Calculated properties

ZrNiGe in Pnma, (001) surface, 10.9 Å film by DFT-HSE06 → calculated band gap 0.00 eV
K4AuCuAs2 in C2/m by MACE-MPA-0 (machine-learned potential) → bulk modulus 22 GPa